DFT results

CdNaSi (P4/nmm) / PBEsol (remark: without LO-TO splitting) / top optical phonon 249 cm⁻¹